Computed values

## free-standing Hf$_{0.5}$Zr$_{0.5}$O$_{2}$ slab (parent phase: polar orthorhombic Pca21, orientation: (111), cation layers: 5), polar axis c, Hf and Zr in alternate planes, with 1 × (O²⁻ added on the positive face and O²⁻ taken off on the negative face) per 45 Å² cell
LDA on r²SCAN+rVV10 geometries results
remark: not checked against measurements; includes the effect of the field from its faces' net charge
slab energy in excess of the bulk crystal divided by the total area of both surfaces: 1.575 J m-2
energy with respect to the bulk monoclinic (P21/c) phase: 489.4 meV per cation
ΔE per added surface charge pair vs. the bare slab (ΔE < 0 is favorable): -0.089 eV